* single Ru adatom on Cu(100) with 0.25 ML Zr substituted into the top layer: RPBE (remark: not checked against measurements; a lower site may have been missed; the adatom is metastable, as it's lower once it enters or rearranges the surface; it may sink or react before it hops; probably depends on the cell's size; the added element's arrangement is assumed) ΔE_hop, easy direction 0.527 eV, exchange diffusion barrier with a surface atom 0.018 eV
* single Cu adatom on Mo(110) with 0.25 ML Zr substituted into the top layer: RPBE (remark: not checked against measurements; the added element's arrangement is assumed) ΔE_hop, easy direction 0.550 eV
* a single Mo adatom on Ru(0001) with Mn in a quarter of its top layer: r2SCAN+rVV10 (remark: not checked against measurements; the program warned about an electronic state; the added element's arrangement is assumed) ΔE_hop, easy direction 1.257 eV